First-principles data

SiO2(101) (α-cristobalite, 4.9 single silanols/nm²), reaction O-Ti(OEt)3* + H2O → O-Ti(OH)(OEt)2* + EtOH (co-reactant's ligand exchange; following O-H* + Ti(OEt)4 → O-Ti(OEt)3* + EtOH; the grafted Ti is bonded to one O of the surface), simulation cell of area 1.63 nm²
functional: HSE06-D3(BJ)//r2SCAN+rVV10 with a CCSD(T) cluster correction
remark: not checked against measurements
reactant adsorption energy (negative if bound): -0.67 eV
net energy change from isolated reactants to isolated products: 0.39 eV
net energy change for adsorption plus surface reaction, starting from separated reactants and excluding product desorption: -0.59 eV
energy of desorption of the volatile reaction product: 0.97 eV

chlorinated α-Al2O3(0001), with 5.1 terminal Cl and 5.1 bridging OH per nm², reaction O-H* + SiCl4 → O-SiCl3* + HCl (first ligand exchange), 1.37 nm² cell
functional: RPBE//r2SCAN+rVV10
remark: not checked against measurements
reactant adsorption energy (negative if bound): 0.11 eV
net energy change from isolated reactants to isolated products: 2.81 eV
energy of reaction ΔE_r at the most favourable site studied (reactants and products both separated): 3.62 eV
net energy change for adsorption plus surface reaction, starting from separated reactants and excluding product desorption: 2.87 eV
energy of desorption of the volatile reaction product: -0.06 eV

(2×1)-reconstructed Si(100) surface with each dimer atom capped by a single H, etch step (*Si)2(*SiH)Si• + NF3(g) → (*Si)2(*SiH)SiF + NF2(g) (the dangling bond taking F from NF3), in-plane cell area of 1.18 nm²
functional: HSE06-D3(BJ)//r2SCAN+rVV10 with a ωB97M-V cluster correction
remark: not checked against measurements
reactant adsorption energy (negative if bound): -0.11 eV
net energy change from isolated reactants to isolated products: -3.33 eV
energy of reaction from infinitely separated reactants to surface-bound products prior to desorption: -3.46 eV
E_des of the gaseous product: 0.13 eV

β-Si3N4(0001) with 6.0 F and 6.0 NH per nm², etch step (*N)2SiF2 + HCl(g) → (*N)SiClF2 + *NH (HCl breaking the Si-N back bond; once the site has reacted with 1 HF; the site also has a dative bond to *NH2), 1.50 nm² cell
functional: rev-vdW-DF2//r2SCAN+rVV10
remark: not checked against measurements
reactant adsorption energy (negative if bound): -0.32 eV